Computed values

O vacancy plus H close to the interface between monoclinic-phase HfO2(001) and amorphous SiO2, 2.5 Å into the monoclinic HfO2 from interface 1 by TASK (remark: one site in one model; a metastable level in HSE06; the passivant doesn't stay bonded at the defect; its depth differs with its charge; the same calculation in HSE06 missed its lab check) => trap energy above the monoclinic HfO2 valence band, +3/+2 transition 3.14 eV